{"compound": "B6P2AsSb3", "space_group": "P3m1", "system": "-2.4% biaxial strain in the (10-10) plane, other dimensions held", "method": "r2SCAN", "remark": "without LO-TO splitting", "maximum zone-center phonon frequency (no LO-TO splitting) [cm-1]": 800}
{"compound": "Ag2 Fr1 Rb1 Te2", "space_group": "P-3m1, No. 164", "system": "constrained to the FrKAg2Te2 lattice", "method": "PBEsol", "lowest optical phonon frequency at Γ (imaginary shown as negative) [cm-1]": 39.28}
{"compound": "LuAlNb2O8", "space_group": "Cm", "method": "HSE06", "calculated E_gap [eV]": 4.91}
{"compound": "Ti1 W3", "space_group": "P4/mmm, No. 123", "method": "PBEsol", "average DOS within approximately ±0.2 eV of the Fermi level [states/eV per atom]": 0.691, "avg. Fermi velocity vF [10⁵ m/s]": 6.053, "direction-averaged ωp [eV]": 7.207, "Drude ħω_p (ab-plane component) [eV]": 7.340, "c-axis unscreened plasma energy [eV]": 6.931, "(ρλ)_avg over directions [10⁻¹⁶ Ω m²]": 6.938}
{"compound": "Ge1 Lu2 Mg1 O6", "space_group": "R-3, No. 148", "method": "r2SCAN", "remark": "without LO-TO splitting", "maximum zone-center phonon frequency (no LO-TO splitting) [cm-1]": 727}
{"compound": "BaPdF6", "space_group": "Fm-3m", "method": "PBEsol", "average volume per atom [Å3/atom]": 21.9}
{"compound": "SnGeSi4", "space_group": "Imm2", "method": "r2SCAN", "direction-averaged hole mass mh (harmonic mean) [m0]": 0.167}
{"compound": "HfAuAg2", "space_group": "I4/mmm", "method": "MS-B86bl", "average DOS within approximately ±0.2 eV of the Fermi level [states/eV per atom]": 0.508, "avg. Fermi velocity vF [10⁵ m/s]": 4.740}
{"compound": "Li1 Mg1 Na1 S2", "space_group": "P3m1, No. 156", "method": "HSE06", "calculated smallest valence-to-conduction band gap at the same k-point [eV]": 3.992}
{"compound": "Cu2 Hg1 Se3 Sn1 Te1", "space_group": "Cm, No. 8", "method": "r2SCAN", "lattice parameter a [Å]": 8.441, "b [Å]": 8.428, "c-axis lattice parameter [Å]": 7.186, "crystal density [g cm⁻³]": 6.467, "mean NN distance [Å]": 2.496, "lattice angle β of the conventional cell [°]": 125.5}
{"compound": "Ti6GaAs2", "space_group": "P-62m", "method": "HSE06", "average DOS within approximately ±0.2 eV of the Fermi level [states/eV per atom]": 0.278, "Voigt–Reuss–Hill shear modulus [GPa]": 81.10, "VRH Young's modulus [GPa]": 205.3, "elastic stiffness c11 [GPa]": 272.6, "elastic stiffness c12 [GPa]": 99.26, "elastic stiffness c13 [GPa]": 102.8}
{"compound": "ordered Zn0.5Cd0.5HOCl", "space_group": "P3m1, No. 156", "method": "PBEsol", "formation energy from the elements [eV atom⁻¹]": -1.16}
{"compound": "Hf1 Ni5", "space_group": "Cmmm, No. 65", "method": "PBEsol", "formation energy from the elements [eV atom⁻¹]": -0.30}
{"compound": "Pt2 Ti1", "space_group": "Cmcm, No. 63", "method": "PBEsol", "remark": "doubtful", "direction-averaged ωp [eV]": 3.992}
{"compound": "FePSe", "space_group": "Pmn21", "method": "r2SCAN", "formation energy from the elements [eV atom⁻¹]": -0.31}
{"compound": "monoclinic NiP2", "space_group": "C2/c, No. 15", "system": "(010) in-plane biaxial strain of +1.5%", "method": "LDA", "calculated smallest valence-to-conduction band gap at the same k-point [eV]": 0.436, "experiment": "unstrained NiP2 (monoclinic, C2/c): band gap 0.5 eV (polycrystal, thermal gap extrapolated to 0 K, resistivity vs temperature)"}
{"compound": "H6 Ir1 K1 Li1 Rb1", "space_group": "F-43m, No. 216", "method": "LDA", "formation energy from the elements [eV atom⁻¹]": -0.40}
{"compound": "VPdGa2", "space_group": "P4/mmm", "method": "HSE06", "remark": "without LO-TO splitting", "maximum zone-center phonon frequency (no LO-TO splitting) [cm-1]": 272}
{"compound": "Cs2 Hg1 S2", "space_group": "I4/mmm, No. 139", "method": "BEEF-vdW", "lowest optical phonon frequency at Γ (imaginary shown as negative) [cm-1]": 20.17}
{"compound": "Al2 Ge1 Te1", "space_group": "I-42d, No. 122", "method": "PBEsol", "elastic stiffness c13 [GPa]": 40.25, "elastic stiffness c33 [GPa]": 82.48, "elastic stiffness c44 [GPa]": 36.50, "ν_VRH": 0.273, "aggregate compressional wave velocity VP [km/s]": 4.815, "speed of sound (shear waves, polycrystal) [km/s]": 2.689}
{"compound": "Ir4Sb3AsTe4", "space_group": "Cm", "method": "HSE06", "Voigt–Reuss–Hill shear modulus [GPa]": 83.05, "VRH Young's modulus [GPa]": 207.6, "highest Γ-point phonon frequency of the simulation cell [cm-1]": 243.6, "mixing enthalpy with respect to Pmn21 IrAsTe and Pmn21 IrSbTe [meV atom⁻¹]": 16.32, "ν_VRH": 0.250, "aggregate compressional wave velocity VP [km/s]": 4.821}
{"compound": "Nb1 W2", "space_group": "Fd-3m, No. 227", "method": "LDA", "average volume per atom [Å3/atom]": 16.8}
{"compound": "Ga2 Sb1 Te4", "space_group": "I4/m, No. 87", "method": "r2SCAN", "remark": "without LO-TO splitting", "maximum zone-center phonon frequency (no LO-TO splitting) [cm-1]": 225}
{"compound": "LiO", "space_group": "P-62m", "system": "at 6 GPa", "method": "r2SCAN", "orientation-averaged phonon thermal conductivity at 300 K [W m-1 K-1]": 12.58, "lattice thermal conductivity perpendicular to the c axis at 300 K [W m-1 K-1]": 11.46, "κL along the c axis at 300 K [W m-1 K-1]": 14.82, "average lattice thermal conductivity of the isotopically pure crystal at 300 K [W m-1 K-1]": 12.67}